Within DFT (PBEsol), the band of the antisymmetric Hf-Cl stretch of Cl bonded to Hf (one mode per cell) at the reacting site after the step Ta-O-H* + HfCl4 → Ta-O-HfCl3* + HCl (earlier: TaCl5 binds at O-H and loses Cl as HCl, then H2O replaces the grafted group's Cl with OH, releasing HCl (four times)) on α-cristobalite SiO2(101) with 4.9 single silanols per nm² (1.6 nm² cell) (remark: not checked against measurements; the product may have lower forms; less sure, as it couples to atoms that were held; rough, from few k-points) is found to have an in-plane infrared intensity I$_x$ + I$_y$ per cell of 8.3 km/mol.